Simulation summary

Within DFT (r2SCAN), Ti substituting for Sc at the coincidence interface of Al3Sc(111) with Ti-terminated TiN(111) (one solute atom per 0.87 nm², matched at 1:4 surface cells, rotated by 0°, TiN strained by -3.4% and -3.4%) (remark: not checked against measurements; an idealized interface, with no sites tried inside the TiN; the conductor would break within itself first) is found to have an E_seg^FS, substitutional solute from bulk Al₃Sc to the Al₃Sc fracture surface (negative = bound) of -0.24 eV.
Within DFT (r2SCAN), an O atom (bonded to 3 Ga at 1.82 to 2.02 Å) in indium gallium oxide (amorphous, 1 In per 5 Ga) (quenched structure 4, no defects) (remark: such values missed their lab check; a learned potential made the glass) is found to have a ¹⁷O quadrupolar coupling constant C_Q of 4.36 MHz and an electric field gradient asymmetry parameter of 0.85.
interstitial N in a stack of amorphous HfO2 and amorphous SiO2 between TiN(001) electrodes with 1.7 more O per nm² (in the electrode's outer plane at interface 2 (with the amorphous SiO2), 8.6×10¹³ per cm²) was studied in LAK (remark: one site in one model; only its sign was checked against measurements), where its change in electron barrier height, ΔΦB,n (positive = higher EWF) equals 0.06 eV.
A nearest-neighbor Be_Ga–Li_Ga pair in β-gallium oxide [C2/m] (charge 0, spin 1/2, on the Ga site with 4 O at a mean 1.84 Å and the Ga site with 4 O at a mean 1.84 Å, about C1 symmetry, nucleus: O with 2 Ga at 1.87 to 1.96 Å and 1 Li at 1.93 Å, with the most spin) was studied in hybrid DFT (HSE06), where its isotropic hyperfine interaction with the oxygen-17 nucleus equals -77.1 MHz, its ¹⁷O dipolar hyperfine coupling T (A∥ = a_iso + 2T) equals -103 MHz, its oxygen-17 quadrupole coupling constant (QCC) equals -8.97 MHz, its asymmetry parameter η equals 0.71, its Voronoi atomic spin population ρ equals 0.655 electrons and its spin-up minus spin-down s occupation in the atom's PAW sphere equals 0.014 electrons.